Calculated properties

When CdCl2-type MgCl2 (biaxially strained by +2% in the (0001) plane) is calculated with MS2, the computed lowest direct bandgap is 6.131 eV. In experiments on unstrained MgCl2 (R-3m), the band gap is 9.2 eV.
When TiTaAl6 (Cmmm) (biaxially strained by +3% in the (010) plane) is calculated with EAM (force field) (remark: doubtful: it relaxed to a cell whose proportions differ from the given one's by over 8%), the volume is 17 Å^3/atom.